Calculated properties

DFT (r2SCAN) predicts that RhLiSe2 in R-3m, rhombohedral has an average volume per atom of 18 Å^3/atom.

VASP (PBEsol with hybrid band edges) gives a crystal of SnO grown at anion share 1 and a temperature of 250 °C, with thallium doping of 10^19.7 per cm³ a log₁₀ of the hole density in cm⁻³ of 19.61 and a log10 of the compensating charge concentration in cm⁻³ of 14.34.

r2SCAN+rVV10 predicts that CsTl4Cl5 in P4/m has a total magnetic moment per atom of 0.0 μ_B/atom.

Our DFT code (r2SCAN) gives BP grown in a hydrogen ambient (10^0 bar, 825 °C, anion share 0) with Si at a doping level of 10^16.7 cm⁻³ and given a post-growth anneal at 600 °C (remark: in holes, at the solubility limit) a log₁₀ of the upper limit on doping in cm⁻³ of 18.56.

hybrid DFT (HSE06) predicts that CdTl2O2Cl4 in C2/m, monoclinic has a calculated E_g (direct) of 2.86 eV.

r2SCAN+rVV10 gives Rb2BaO2 in P-3m1 a total magnetic moment per atom of 0.0 μ_B/atom.

Our DFT code (LDA) predicts that the silicon (111) surface at −3% applied strain with CH3 grafted on two-thirds of the sites and SiH3 on the rest has a grafting energy of 0.149 eV per site and an ionization potential of 4.02 eV.

DFT (r2SCAN) predicts that the (0001) surface of layered NbLiO2 has an E_surf of 1.1 J m-2.

r2SCAN+rVV10 predicts that La2CI2 in R-3m, rhombohedral has a total magnetic moment per atom of 0.0 μ_B/atom.

DFT (r2SCAN) gives Hf2Ge3Te in Cmcm an average volume per atom of 21 Å^3/atom.

r2SCAN+rVV10 gives Au2Ba in P6/mmm, hexagonal a D_calc of 10.66 g cm⁻³, a cohesive energy of 4.06 eV atom⁻¹ and a density of states at the Fermi level of 0.28 per eV per atom.

DFT (PBE) gives BiAuCa in F-43m, cubic a D_calc of 8.75 g cm⁻³, an E_compound − E_competing phases of -102 meV/atom, a cohesive energy of 3.23 eV atom⁻¹ and a density of states at the Fermi level of 0.13 per eV per atom.